formula & space group & system & method & result \\
\hline
H6NC2OCl & P21/m & Si substituting for N, 1 in 4 & rVV10 & net spin magnetization integrated over the cell 1 μB; largest atomic spin magnetic moment 0.223 μB \\
tetragonal TaCo2Ni & I-4m2 & - & DFT-PBEsol & minimum optical phonon frequency ω_min at the Γ point (imaginary modes negative) 183.0 cm⁻¹ \\